{"formula": "Pt₃Zn₂", "case": "(0001)-cut slab, about 11 Å thick ({111} on the underlying cubic axes), with Ir for the outermost Pt", "xc": "LDA", "DOS within ~0.2 eV of E_F [states/eV per atom]": 0.785}
{"formula": "Fe₂GaTi₃", "sg": "P4/mmm, #123", "case": "(1 1 0)-oriented surface, 8.2 Å film", "xc": "optB88-vdW", "DOS within ~0.2 eV of E_F [states/eV per atom]": 0.646}
{"formula": "La3Co2Ga3", "sg": "C2/m", "case": "(010) surface, 10.9 Å film", "xc": "PBEsol", "DOS within ~0.2 eV of E_F [states/eV per atom]": 0.766}
{"formula": "IrV₅", "sg": "Cmmm, #65", "case": "(0 1 0)-oriented surface, 12.5 Å film", "xc": "r2SCAN", "DOS within ~0.2 eV of E_F [states/eV per atom]": 0.968}